[r²SCAN+SOC] Ba2ZrTaS6 (space group P2_1/c) (remark: The undoped crystal's own electrons and holes change the coefficient by 10 μV/K or more up to 10²¹ per cm³ at 300 K, up to 10²¹ at 600 K and up to 10²¹ at 900 K, and the second set's often at heavier doping and lower temperature too. Those values, of which some even have their sign reversed, hang on the overlap, and on giving electrons and holes the same relaxation time. r2SCAN can close a real gap. HSE06 gives these bands no gap): 300 K undoped thermopower along the axis of third-highest σ = -10 uV/K, 600 K undoped thermopower along the axis of third-highest σ = -21 uV/K, 900 K undoped thermopower along the axis of third-highest σ = -30 uV/K